Compound; System; Functional; Remark; log10 of the net rate per site in s⁻¹ at 150 °C, for this reaction in the absence of competing ones; log10 of the net rate per site in s⁻¹ at 250 °C, for this reaction in the absence of competing ones; log10 of the net rate per site in s⁻¹ at 350 °C, for this reaction in the absence of competing ones; log10 of the net rate per site in s⁻¹ at 450 °C, for this reaction in the absence of competing ones
a-Al2O3 with a surface OH coverage of 7.2 per nm²; reaction SiCl4 → SiCl3* + Cl*, 1.11 nm² slab cell, gas phase at 10 Pa; transition-state theory on ωB97M-V//r2SCAN+rVV10; "r2SCAN+rVV10 missed its lab check on sticking probabilities; a higher saddle may lie on the way; a product has no bond to the surface, and might desorb; includes a surface proton's move; one patch of a glass that a learned potential made; other bonds change too; the product can fall back, so it assumes a further step that takes 1 s; the slab has a lower form; with estimated vibrations"; 1.0; -1.8; -3.7; -5.0